Calculated properties

At the r²SCAN level, Ti2VGa intermetallic (No. 40) shows an average atomic basin volume of titanium from Bader analysis of 12.7 Å³, an average atomic basin volume of vanadium from Bader analysis of 15.4 Å³ and an average atomic basin volume of gallium from Bader analysis of 21.4 Å³. According to r²SCAN, Fe3Ni2Ir4 intermetallic (No. 12) has an average atomic basin volume of iron from Bader analysis of 9.8 Å³, an average atomic basin volume of nickel from Bader analysis of 11.2 Å³ and an average atomic basin volume of iridium from Bader analysis of 16.0 Å³. At the r2SCAN+U level, LaCuNb2O7Cl (No. 123) shows an average atomic basin volume of lanthanum from Bader analysis of 17.0 Å³, an average atomic basin volume of copper from Bader analysis of 11.2 Å³, an average atomic basin volume of niobium from Bader analysis of 9.3 Å³, an average atomic basin volume of oxygen from Bader analysis of 14.1 Å³ and an average atomic basin volume of chlorine from Bader analysis of 29.9 Å³. At the r2SCAN+rVV10 level, Rb4PdSbCl12 (P4/mmm) shows an average atomic basin volume of rubidium from Bader analysis of 26.8 Å³, an average atomic basin volume of palladium from Bader analysis of 12.7 Å³, an average atomic basin volume of antimony from Bader analysis of 14.4 Å³ and an average atomic basin volume of chlorine from Bader analysis of 29.4 Å³. At the r²SCAN level, TaRh3Zn2 (P4/mmm) shows an average atomic basin volume of tantalum from Bader analysis of 12.3 Å³, an average atomic basin volume of rhodium from Bader analysis of 17.0 Å³ and an average atomic basin volume of zinc from Bader analysis of 11.2 Å³. At the r²SCAN level, CaMg3Ni (Cmmm) shows an average atomic basin volume of calcium from Bader analysis of 16.6 Å³, an average atomic basin volume of magnesium from Bader analysis of 16.4 Å³ and an average atomic basin volume of nickel from Bader analysis of 45.1 Å³. At the r2SCAN+rVV10 level, Mo3Te4Se2 (No. 187) shows an average atomic basin volume of molybdenum from Bader analysis of 15.4 Å³, an average atomic basin volume of tellurium from Bader analysis of 31.1 Å³ and an average atomic basin volume of selenium from Bader analysis of 25.7 Å³. At the r²SCAN level, Ta4WRu3 intermetallic (No. 139) shows an average atomic basin volume of tantalum from Bader analysis of 13.7 Å³, an average atomic basin volume of tungsten from Bader analysis of 18.4 Å³ and an average atomic basin volume of ruthenium from Bader analysis of 18.2 Å³. According to r²SCAN, manganese zinc germanide (Mn6ZnGe6) (No. 191) has an average atomic basin volume of manganese from Bader analysis of 11.4 Å³, an average atomic basin volume of zinc from Bader analysis of 13.9 Å³ and an average atomic basin volume of germanium from Bader analysis of 17.6 Å³. According to r²SCAN, nickel platinum germanide (Ni3PtGe4) (No. 6) has an average atomic basin volume of nickel from Bader analysis of 12.0 Å³, an average atomic basin volume of platinum from Bader analysis of 19.0 Å³ and an average atomic basin volume of germanium from Bader analysis of 14.5 Å³. At the r²SCAN level, magnesium rhodium fluoride (MgRhF6) (No. 148) shows an average atomic basin volume of magnesium from Bader analysis of 4.5 Å³, an average atomic basin volume of rhodium from Bader analysis of 10.3 Å³ and an average atomic basin volume of fluorine from Bader analysis of 13.8 Å³. According to r²SCAN, ZrCu2Al4 intermetallic (No. 11) has an average atomic basin volume of zirconium from Bader analysis of 15.8 Å³, an average atomic basin volume of copper from Bader analysis of 24.5 Å³ and an average atomic basin volume of aluminum from Bader analysis of 10.6 Å³. At the r²SCAN level, Mn4NiPd5 intermetallic (No. 12) shows an average atomic basin volume of manganese from Bader analysis of 11.2 Å³, an average atomic basin volume of nickel from Bader analysis of 13.0 Å³ and an average atomic basin volume of palladium from Bader analysis of 17.0 Å³. According to r²SCAN, Pd8GaBi2 (C2/m) has an average atomic basin volume of palladium from Bader analysis of 16.9 Å³, an average atomic basin volume of gallium from Bader analysis of 11.8 Å³ and an average atomic basin volume of bismuth from Bader analysis of 19.8 Å³. At the r²SCAN level, MnPt12Sn3 intermetallic (No. 123) shows an average atomic basin volume of manganese from Bader analysis of 9.7 Å³, an average atomic basin volume of platinum from Bader analysis of 17.1 Å³ and an average atomic basin volume of tin from Bader analysis of 13.5 Å³. According to r²SCAN, skutterudite BaRu4Sb12 has an average atomic basin volume of barium from Bader analysis of 25.4 Å³, an average atomic basin volume of ruthenium from Bader analysis of 19.7 Å³ and an average atomic basin volume of antimony from Bader analysis of 25.7 Å³. According to r²SCAN, La2Rh4InGa3 (P-4m2) has an average atomic basin volume of lanthanum from Bader analysis of 21.5 Å³, an average atomic basin volume of rhodium from Bader analysis of 21.8 Å³, an average atomic basin volume of indium from Bader analysis of 19.0 Å³ and an average atomic basin volume of gallium from Bader analysis of 15.4 Å³. At the r2SCAN+rVV10 level, C14H20Br2O2 (No. 14) shows an average atomic basin volume of carbon from Bader analysis of 8.9 Å³, an average atomic basin volume of hydrogen from Bader analysis of 6.7 Å³, an average atomic basin volume of oxygen from Bader analysis of 13.4 Å³ and an average atomic basin volume of bromine from Bader analysis of 33.9 Å³. According to r²SCAN, Ti2PdCu intermetallic (No. 139) has an average atomic basin volume of titanium from Bader analysis of 11.2 Å³, an average atomic basin volume of palladium from Bader analysis of 20.9 Å³ and an average atomic basin volume of copper from Bader analysis of 15.9 Å³. At the r²SCAN level, ZrNb2Al4 intermetallic (No. 139) shows an average atomic basin volume of zirconium from Bader analysis of 16.7 Å³, an average atomic basin volume of niobium from Bader analysis of 18.4 Å³ and an average atomic basin volume of aluminum from Bader analysis of 17.3 Å³. At the r²SCAN level, Ti8Co3Al4 intermetallic (No. 115) shows an average atomic basin volume of titanium from Bader analysis of 13.7 Å³, an average atomic basin volume of cobalt from Bader analysis of 20.0 Å³ and an average atomic basin volume of aluminum from Bader analysis of 15.4 Å³. According to r²SCAN, stannite-type Cu2ZnSiS4 has an average atomic basin volume of copper from Bader analysis of 13.5 Å³, an average atomic basin volume of zinc from Bader analysis of 13.0 Å³, an average atomic basin volume of silicon from Bader analysis of 6.2 Å³ and an average atomic basin volume of sulfur from Bader analysis of 24.2 Å³. According to r²SCAN, PdSbF6 (No. 225) has an average atomic basin volume of palladium from Bader analysis of 17.4 Å³, an average atomic basin volume of antimony from Bader analysis of 9.5 Å³ and an average atomic basin volume of fluorine from Bader analysis of 16.3 Å³. According to r²SCAN, Y3NpPu2N6 (C2/m) has an average atomic basin volume of yttrium from Bader analysis of 13.3 Å³, an average atomic basin volume of neptunium from Bader analysis of 17.8 Å³, an average atomic basin volume of plutonium from Bader analysis of 17.8 Å³ and an average atomic basin volume of nitrogen from Bader analysis of 14.4 Å³. According to r²SCAN, hafnium rhodium arsenide (Hf6RhAs2) (No. 189) has an average atomic basin volume of hafnium from Bader analysis of 16.8 Å³, an average atomic basin volume of rhodium from Bader analysis of 23.6 Å³ and an average atomic basin volume of arsenic from Bader analysis of 24.2 Å³. According to r2SCAN+rVV10, zinc-blende GaSb (No. 216) has an average atomic basin volume of gallium from Bader analysis of 20.6 Å³ and an average atomic basin volume of antimony from Bader analysis of 36.2 Å³. At the r²SCAN level, Ti4GeBi2 (No. 140) shows an average atomic basin volume of titanium from Bader analysis of 12.9 Å³, an average atomic basin volume of germanium from Bader analysis of 20.3 Å³ and an average atomic basin volume of bismuth from Bader analysis of 33.6 Å³. According to r²SCAN, BaPtF (R-3m) has an average atomic basin volume of barium from Bader analysis of 25.7 Å³, an average atomic basin volume of platinum from Bader analysis of 25.9 Å³ and an average atomic basin volume of fluorine from Bader analysis of 16.6 Å³. According to r2SCAN+U+rVV10, FeP5O15 (No. 11) has an average atomic basin volume of iron from Bader analysis of 7.3 Å³, an average atomic basin volume of phosphorus from Bader analysis of 2.8 Å³ and an average atomic basin volume of oxygen from Bader analysis of 16.8 Å³. At the r²SCAN level, Pd2Cu5Al intermetallic (No. 55) shows an average atomic basin volume of palladium from Bader analysis of 17.4 Å³, an average atomic basin volume of copper from Bader analysis of 11.9 Å³ and an average atomic basin volume of aluminum from Bader analysis of 6.5 Å³. According to r2SCAN+rVV10, Ba2Sc2Si2O (No. 139) has an average atomic basin volume of barium from Bader analysis of 29.9 Å³, an average atomic basin volume of scandium from Bader analysis of 11.2 Å³, an average atomic basin volume of silicon from Bader analysis of 37.0 Å³ and an average atomic basin volume of oxygen from Bader analysis of 13.6 Å³. At the r2SCAN+U level, brownmillerite Ca2Fe2O5 shows an average atomic basin volume of calcium from Bader analysis of 11.7 Å³, an average atomic basin volume of iron from Bader analysis of 8.7 Å³ and an average atomic basin volume of oxygen from Bader analysis of 14.2 Å³.